r2SCAN+rVV10 gives the band of the Ru-O stretch of O bonded to C and Ru (mixed with the skeletal bend at Ru bonded to four O; one mode per cell) at the reacting site after the step O-Ru(C5H5)* + HCOOH → O-Ru(O2CH)* + CpH (earlier: RuCp2 binds at O-H and loses Cp as CpH) on α-cristobalite SiO2(101) slab bearing 4.9 single silanols (≡Si-OH) per square nanometer of surface (simulation cell of 1.6 nm²) (remark: the product may have lower forms; less sure, as it couples to atoms that were held) a relative contribution of the named vibration to the band of 52 %.